r2SCAN on r2SCAN+rVV10 geometries predicts that a surface Si atom (bonded to F and 2 Si, and to C of the adsorbate; 1.4 Å below the adsorbate-free surface's top heavy atom) beside reacted CoCp(CO)2 (inserted into a surface Si-Si bond) on Si(100)-(2×1) with the dangling bond of every dimer atom saturated by one F (θ = 0.85 nm⁻²) (remark: other products may be lower) has an atoms-in-molecules (AIM) charge on Si in the ground state of 1.55 e and a Bader atomic charge q(Si) in the core-hole final state, hole charge counted of 0.47 e.
r2SCAN+rVV10 with PBEsol's Born charges and ε∞ gives rutile-type TiO2 with 2 Sn substituted for Ti per 8 formula units (one quasi-random cell, stress-free, space group P1, the ideal rutile cell's axes a ≤ b, single domain at 0 K and fixed strain) (remark: this method missed its lab check; functionals disagree on how polar it is; seems to include a switch that may be irreversible; the cell is polar, so this may be a frozen ferroelectric's response; undoped rutile TiO2 comes out much too soft) an effective dielectric constant along the b axis over a ±1 MV/cm field range of 223, an induced polarization along b at 1 MV/cm (stiffer sense) of 9.10 μC/cm², an energy stored per unit volume in a 1 MV/cm field along the stiffer of the ±b directions of 3.94 J/cm³, a field-induced polarization at 1 MV/cm along b in the softer sense of 30.15 μC/cm² and an energy storage density at 1 MV/cm along b, in the softer direction of 3.92 J/cm³.
B2GP-PLYP-D3(BJ)//ωB97X-D3(BJ) gives the gas-phase dissociative ionization e⁻ + InCl2(NEt2) → InCl(NEt2)⁺ + Cl + 2 e⁻ (remark: not checked against measurements) a thermodynamic threshold energy at 0 K of 10.54 eV.
PBE0-D3(BJ) on r2SCAN+rVV10 geometries predicts that the reaction P=O + NH3 → P(NH2)-OH of one molecule with one P=O bond in phosphosilicate glass with one P to eight Si (modelled as Si32P4O74) (at one 1.46 Å bond picked as typical, with the attacked P bonded to O at 1.46, O at 1.55, O at 1.57 and O at 1.58 Å, and the double bond's O to 1 P) (remark: barely checked against measurements; the glass is a bond-switching model; other bonds change too; probably about 0.2 eV too low, to judge by coupled cluster on molecules; includes the molecule's move from another atom, where it may react more easily) has a ΔE‡ relative to the molecule's lowest minimum beside the bond of 1.69 eV.
DFT-HSE06 predicts that an O vacancy with added 2 H near the interface of amorphous Al2O3 on bixbyite In2O3(001) (1.2 Å into the amorphous Al2O3 from interface 1) (remark: one site in one model; a lower structure may be missing; the passivant doesn't stay bonded at the defect; includes a wider rearrangement of the stack; its depth differs with its charge; not checked against measurements) has a binding energy (positive if bound) relative to 2 separate atoms of interstitial H 4.9 Å into the amorphous Al2O3 (Fermi level at the VBM of bixbyite In2O3) of -0.06 eV, a binding energy (positive if bound) relative to 2 separate atoms of interstitial H 4.9 Å into the amorphous Al2O3 (Fermi level at mid-gap of bixbyite In2O3) of -0.06 eV and a binding energy (positive if bound) relative to 2 separate atoms of interstitial H 4.9 Å into the amorphous Al2O3 (Fermi level at the CBM of bixbyite In2O3) of -0.06 eV.
scalar-relativistic Hartree-Fock predicts that a two-atom system of uncharged I and Ba in free space (vs. Ecm, classical scattering on the repulsive part of V(r), lowest state found) (remark: not checked against measurements) has a transport cross section at 100 eV of 6.99 Å², a transport cross section at 300 eV of 4.17 Å², a transport cross section at 1000 eV of 2.23 Å² and a transport cross section at 3000 eV of 1.16 Å².
DFT-r2SCAN predicts that an O atom (bonded to 2 In and 1 Ga; 2.53 Å from the defect) at an O vacancy holding one H (charge -1; as H on metal; the missing O was bonded to 1 In and 2 Ga; nearest metals Ga at 1.8 Å, In at 2.1 Å, Ga at 2.7 Å, In at 3.2 Å and Zn at 3.3 Å) in non-crystalline In–Ga–Zn oxide with [In]:[Ga]:[Zn] = 2:1:1 (remark: such values missed their lab check; a learned potential made the glass; it may ionize in a larger cell; metals trap two of the electrons, and in HSE06 such forms are almost never as stable as charge +1; includes a lasting rearrangement of the glass) has a NQCC C_Q for ¹⁷O of 5.13 MHz and a quadrupole asymmetry parameter η of 0.72.
r2SCAN+rVV10//rev-vdW-DF2 predicts that Ir(CH2CHCH2)(CO)3* → Ir(CH2CHCH)(CO)3* + H* on Al/Ir-terminated IrAl(110) (remark: this method puts whole depositions too far uphill) has an energy of reaction with all species adsorbed separately of 0.04 eV.
ωB97M-V/C-PCM//B3LYP-D4 with no outer waters and a literature proton hydration energy gives the reaction [Hg(OH)(H2O)2]⁺(aq) ⇌ [Hg(OH)2(H2O)](aq) + H⁺(aq) (remark: the same calculation in ωB97M-V/SMD missed its lab check) a pK_a at 25 °C of -6.7.
r2SCAN+rVV10 predicts that wurtzite AlN co-doped with Zn (4.17% of cation sites) and Sn (4.17% of cation sites) (fully relaxed, single Al44Zn2Sn2N48 SQS, single domain) (remark: this method missed its lab check) has a piezoelectric charge constant d33 of 5.2 pm/V, a piezoelectric charge constant d31 of -2.2 pm/V, a piezoelectric charge constant d15 of -3.0 pm/V and an effective d33,f of a film clamped by its substrate, along c of 3.98 pm/V.
r2SCAN on HSE06 geometries predicts that the (N(O)–N(O)) defect complex in α-Al2O3 in R-3c (charge +1, spin 1/2, about C1 symmetry, nucleus: Al with 5 O at 1.84 to 1.99 Å and 1 N at 1.93 Å, 1.93 Å from the atom with the most spin) (remark: the sign means little, as η is near 1) has a ²⁷Al quadrupolar coupling constant of -4.72 MHz.
DFT-HSE06 predicts that LuIr3B2 in P6/mmm (r2SCAN structure) has a resistivity–mean free path product for transport along a, constant-λ approximation of 26.2 ×10⁻¹⁶ Ω m², a (ρ₀λ)_c, constant mean free path of 12.2 ×10⁻¹⁶ Ω m² and a ρ×λ figure of merit (constant mean free path, from the isotropic average of the conductivity tensor) of 18.9 ×10⁻¹⁶ Ω m².
HISS gives C(O) in β-Ga2O3 (O site with Ga coordination number 3 and average bond distance 1.91 Å, supercell moment 1 μB for charge +3, 0 μB for charge +2, metastable atomic arrangement for charge +2) (remark: it has rearranged away from the named sites; one charge is never the lowest (negative U); such values missed their lab check) a vertical emission energy for recombination of a conduction band electron with the defect in charge state +3 of 0.24 eV and a vertical photoionization energy for electron emission from charge state +2 of 3.90 eV.
rev-vdW-DF2 predicts that a (102)-oriented surface of orthorhombic Rh2Si in Pnma (outer planes as cut: Rh/Rh/Rh/Rh at depths of 0.0/0.1/0.3/0.7 Å, axes: 5.5 × 3.9 × 7.4 Å) (remark: not checked against measurements) has a work function Φ of 4.87 eV.
DFT-r2SCAN predicts that an O atom (bonded to 3 In and 1 Zn at 1.99 to 2.24 Å) in non-crystalline In–Ga–Zn oxide with [In]:[Ga]:[Zn] = 3:1:1 (sample 1, generated by quenching, no defect introduced) (remark: such values missed their lab check; a learned potential made the glass) has a NQCC C_Q for ¹⁷O of 2.67 MHz and a quadrupole asymmetry parameter η of 0.71.
DFT-HSE06 gives monoclinic (P21/c) HfO2 with Si on 3.12% of the cation sites (stress-free, one quasi-random Hf31SiO64 cell) (remark: not checked against measurements) a shortest edge length of the pseudo-cubic unit cell of 5.115 angstrom, a middle pseudocubic lattice parameter of 5.146 angstrom and a largest pseudocubic lattice parameter of 5.320 angstrom.
ωB97X-D3(BJ) gives the reactant complex of the gas-phase ligand exchange RhCl(CO)2 + Al(N(CH3)2)3 → Rh(N(CH3)2)(CO)2 + Al(N(CH3)2)2Cl (singlet) an entropy relative to the separated reactants at 298 K and 1 bar of -201.4 J/(mol K), an additional inter-reactant Rh–Al bond distance of 2.57 angstrom, a bond order (Mayer) of the additional Rh···Al bonding interaction between the reactants of 0.33 and a Hirshfeld charge of the first reactant fragment of -0.03 e.
r2SCAN+rVV10//rev-vdW-DF2 gives CH3CH(CH3)NCCHNC(CH3)CH3 adsorbed on CoSi(100) exposing both Co and Si atoms (remark: the same calculation in rev-vdW-DF2 missed its lab check on binding energies; the slab's lower magnetic state isn't used) a harmonic-oscillator adsorption free energy at 10 Pa, 200 °C of -2.34 eV, a harmonic-oscillator adsorption free energy at 10 Pa, 300 °C of -1.98 eV and a harmonic-oscillator adsorption free energy at 10 Pa, 400 °C of -1.63 eV.
ωB97M-V//ωB97X-D3(BJ) gives gaseous IrOBr4 (name: tetrabromooxoiridium) (remark: not checked against measurements; spin-contaminated; lacks the spin-orbit correction) a first vertical ionization energy of 9.94 eV.
DFT-r2SCAN gives a Ga atom (bonded to 4 O; 4.00 Å from the defect) at an O vacancy holding one H (charge -1; as H on metal; the missing O was bonded to 2 In and 1 Ga; nearest metals In at 1.4 Å, In at 1.8 Å, Ga at 2.3 Å, Zn at 3.4 Å and Zn at 3.4 Å) in non-crystalline In–Ga–Zn oxide with [In]:[Ga]:[Zn] = 1:3:2 (remark: such values missed their lab check; a learned potential made the glass; metals trap two of the electrons, and in HSE06 such forms are almost never as stable as charge +1) a C_Q (e²qQ/h) of ⁷¹Ga of 15.5 MHz and a quadrupole asymmetry parameter η of 0.81.
BEEF-vdW on rescaled rev-vdW-DF2 geometries gives subsurface interstitial B under the Al-terminated Al3Ta(110) surface (1.4 B atoms/nm², most stable site 2.15 to 5 Å deep) (remark: the same calculation in rev-vdW-DF2 missed its lab check on pure metals) a B absorption energy E_abs referenced to gas-phase BH3 − 3/2 H2 (negative values are exothermic) of 0.43 eV and a relative energy (on-surface boron taken as zero) of -0.33 eV.
HSE06 (partly with r2SCAN force constants) + T-matrix and Boltzmann transport gives Mo(Ga) in wurtzite GaN (+3 charge state, 1 × 10²⁰ defects per cm³, excluding phonon scattering by free carriers) (remark: the same calculation in r2SCAN missed its lab check on dopants that give free carriers; from a small supercell, whose images affect the defect strongly) a mean rate of pure mass-difference scattering of phonons by defects at 1 THz of 0.0064 ns⁻¹, a mean rate of pure mass-difference scattering of phonons by defects at 1.5 THz of 0.035 ns⁻¹, a mean rate of pure mass-difference scattering of phonons by defects at 2 THz of 0.12 ns⁻¹, a mean rate of pure mass-difference scattering of phonons by defects at 3 THz of 0.94 ns⁻¹, a mean rate of pure mass-difference scattering of phonons by defects at 4 THz of 7.3 ns⁻¹ and a mean rate of pure mass-difference scattering of phonons by defects at 6 THz of 11 ns⁻¹.
one-shot HSE06 on r2SCAN+rVV10 orbitals and geometries predicts that a free-standing (111) film of 5 cation layers cut from monoclinic (P21/c) HfO2 (with 4 × (O replaced by 2 F) on each face per 49 Å² cell) (remark: not checked against measurements; the k-mesh can miss a band edge) has an electron affinity from the bulk CBM, averaged over both surfaces of 4.95 eV.
ωB97M-V/SMD//B3LYP-D4 with no outer waters predicts that the aqueous species SbCl4(H2O)⁻ (singlet complex with a distorted square-pyramidal structure) has a WBI_min(Sb–Cl) of 0.47, a max. WBI(Sb–Cl) of 0.75 and a Wiberg bond order between Sb and coordinated water of 0.12.
DFT (LDA) gives a (001) superlattice of rutile TiO2 and SnO2 (1 and 3 cation planes in turn, stress-free) (remark: not checked against measurements) an energy with respect to 0.25 rutile TiO2 + 0.75 rutile SnO2 of 75.4 meV per formula unit.
HSE06 on r2SCAN geometries predicts that the γ-line for a rigid shift of 1/2[1-10] on the (111) plane of cubic AlN in F-43m (glide set) (remark: not checked against measurements) has an unstable SFE with out-of-plane relaxation only of 8824 mJ/m².
RPBE on r2SCAN+rVV10 geometries predicts that a shorted capacitor of wurtzite ZnO (0001) between Si-ended NiSi2(111) electrodes (8 cation planes thick, fluorite-type NiSi2 strained to fit the film, abrupt single-domain model) (remark: not checked against measurements; carriers spilled into the film in r2SCAN+rVV10, so barriers and fields reflect a pinned band edge, not the interface) has an out-of-plane electric field in the film (negative when opposite to the polarization) of 3.2 MV/cm.
RPBE on rescaled r2SCAN geometries predicts that O(i) in orthorhombic TiSi2 in Fddd (ground-state site, O source gas: O2) (remark: not checked against measurements) has an energy of solution ΔE_sol (ZPE not included) of -0.53 eV and a zero-point-corrected dissolution energy (zero-point term from r²SCAN) of -0.50 eV.
RPBE//r2SCAN+rVV10 predicts that the reaction OctSH → C8H17S* + H* (by S-H scission, with the H going to the surface's N; OctSH = 1-octanethiol) on clean (100) surface of TiN (1.78 nm² supercell) (remark: not checked against measurements) has a final-state energy with products adsorbed, relative to reactants at infinite separation of 0.58 eV.
DFT-r2SCAN gives mode I cleavage on (311) in cubic TiC in Fm-3m (complementary C- and Ti-terminated surfaces, initial interplanar distance 0.65 Å at the cleavage plane) (remark: r2SCAN probably overstates the clean faces' magnetism) an unrelaxed separation energy at an opening displacement of 0.15 Å of 0.223 J/m^2, an unrelaxed separation energy at an opening displacement of 0.3 Å of 0.757 J/m^2, an unrelaxed separation energy at an opening displacement of 0.45 Å of 1.455 J/m^2, an unrelaxed separation energy at an opening displacement of 0.6 Å of 2.220 J/m^2, an unrelaxed separation energy at an opening displacement of 0.8 Å of 3.249 J/m^2 and an unrelaxed separation energy at an opening displacement of 1.05 Å of 4.446 J/m^2.
r2SCAN+rVV10 gives a surface O atom (bonded to H and 2 In; level with the surface's top heavy atom; one of 3 alike) of hydroxylated bixbyite In2O3(111), with 3.4 bridging OH per nm² an O-H bond distance of 0.96 angstrom, a smallest bond length d(O–In) of 2.24 angstrom and a maximum O–In bond length of 2.29 angstrom.
DD-PBE0 on HSE06 geometries predicts that Cu(Zn) in wurtzite ZnO in P6_3mc (charge +1, spin 1, about C1 symmetry, nucleus: Cu with 4 O at 1.88 to 1.91 Å, part of the defect and with the most spin) (remark: transition-metal guests' couplings missed their lab check; the orbital term is left out, and may be large) has a dipolar ⁶³Cu hyperfine coupling A_dip (A∥ = A_iso + 2A_dip) of -40.9 MHz.